DFT results

According to LDA, an ultrathin sheet of GeBiSbTe₄ (+2.4% in-plane biaxial strain) (remark: doubtful) has an electron affinity of 5.43 eV.
At the PET-MAD-S 1.6 (machine-learned potential) level, In4Hf2PbO12 (P1) (remark: without LO-TO splitting) shows a highest zone-center phonon frequency of 736 cm-1.